Task: estimate the PBEsol result for Ti2Cd (I4/mmm, tetragonal) (+1.6% biaxial strain in (001), no Poisson relaxation) (remark: doubtful).
Answer: unscreened plasma energy in the basal plane 3.158 eV

Task: estimate the PBEsol result for BaSi2 (P-3m1, trigonal) (same cell size and shape as CaSi2) (remark: doubtful).
Answer: unscreened plasma energy in the basal plane 4.849 eV

Task: estimate the PBEsol result for SrAl2Si2 (P-3m1) (remark: doubtful).
Answer: unscreened plasma energy in the basal plane 2.341 eV

Q: What does r²SCAN give for MoTi2N3 (I4/mmm, tetragonal) (same cell size and shape as ZrTi2N3) (remark: doubtful)?
A: The unscreened plasma energy in the basal plane is 7.093 eV.

Task: estimate the PBEsol result for Ti2Mo3 (R-3m, rhombohedral) (remark: doubtful).
Answer: unscreened plasma energy in the basal plane 4.126 eV

Q: What does PBEsol give for TaAs (P-6m2) (remark: doubtful)?
A: The unscreened plasma energy in the basal plane is 1.574 eV.

Q: What does PBEsol give for kotulskite (PdTe) (P63/mmc, hexagonal) (remark: doubtful)?
A: The unscreened plasma energy in the basal plane is 5.397 eV.

Task: estimate the PBEsol result for NaTl-type LiAl (uniaxially strained by -3% along [111]) (remark: doubtful).
Answer: unscreened plasma energy in the basal plane 3.500 eV

Task: estimate the PBEsol result for CaGe2 (R-3m, rhombohedral) (same cell size and shape as CaSi2) (remark: doubtful).
Answer: unscreened plasma energy in the basal plane 2.077 eV

Q: What does PBEsol give for TiRuAl (I4mm, tetragonal)?
A: The unscreened plasma energy in the basal plane is 3.042 eV, the free-carrier plasma energy in the c direction is 2.917 eV, the directionally averaged resistivity–mean free path product is 13.79 10⁻¹⁶ Ω m², the bulk resistivity × MFP, basal plane is 13.59 10⁻¹⁶ Ω m², the out-of-plane (c-axis) ρλ product is 14.19 10⁻¹⁶ Ω m² and the ν_VRH is 0.302.

Task: estimate the r²SCAN result for Ti2ZrC3 (I4/mmm, tetragonal) (same cell size and shape as Ti2VC3) (remark: doubtful).
Answer: unscreened plasma energy in the basal plane 3.084 eV

Task: estimate the PBEsol result for rhombohedral Sb (R-3m, rhombohedral).
Answer: unscreened plasma energy in the basal plane 2.733 eV, free-carrier plasma energy in the c direction 1.933 eV, directionally averaged resistivity–mean free path product 72.67 10⁻¹⁶ Ω m², bulk resistivity × MFP, basal plane 62.64 10⁻¹⁶ Ω m² and out-of-plane (c-axis) ρλ product 106.9 10⁻¹⁶ Ω m²